amorphous indium-gallium oxide (3:1 In:Ga), In atom (bonded to 5 O at 2.06 to 2.23 Å), non-defective cell, melt-quench realization 6 / HSE06 on r2SCAN geometries (remark: such values missed their lab check, which had only other elements; a learned potential made the glass) / C_Q (e²qQ/h) of ¹¹⁵In: -259 MHz
NZr (Fm3̄m), pure shear stress on the (110) plane in the [001] direction / r2SCAN (remark: past the first instability in r2SCAN) / true shear stress τ at γ = 35%: 48.1 GPa / true shear stress τ at γ = 38.5%: 50.6 GPa / true shear stress τ at γ = 42%: 51.7 GPa / true shear stress τ at γ = 43.8%: 51.6 GPa